Formula & Space group & Theory & Unscreened Drude ħω_p [eV] & Lowest principal unscreened plasma frequency [eV] & Energy of the lowest-lying plasmon [eV] & Quasi-static Q$_{LSPR}$ (−ε$_{1}$/ε$_{2}$) at 633 nm & Solar absorptivity of the opaque material [%] & Daylight transmittance of a 10 nm film [%] \\
\hline
LaPd3Al5 & Cmcm & r²SCAN & 4.15 & 2.74 & 14.31 & 0.54 & 37 & 38 \\
Y$_{6}$Rh$_{5}$Ir & No. 65 & r²SCAN & 4.08 & 3.90 & 10.59 & 0.61 & 39 & 47 \\
CaPd$_{6}$Pt$_{6}$ & No. 71 & r²SCAN & 4.06 & 3.68 & 7.74 & 0.72 & 28 & 24 \\
Rh$_{3}$Ga$_{2}$Al$_{2}$ & No. 166 & r²SCAN & 5.35 & 4.53 & 19.41 & 0.17 & 40 & 28 \\